DFT results

Formula  Space group  Case  Method  Remark  Zn 2p core-electron binding energy shift (ΔCEBE) relative to the pristine lattice [eV]
IGZO  #10  interstitial Ga (Ga(i)), Ga and Zn ordered in rows, charge +3, atom: Zn with 5 O at 1.89 to 2.28 Å, 2 Ga at 2.61 to 2.62 Å and 3 In at 2.70 to 2.75 Å, part of the defect  HSE06 ΔSCF on r2SCAN geometries  such values missed their lab check, which had only other elements; metastable, as the same atoms form a lower defect  2.03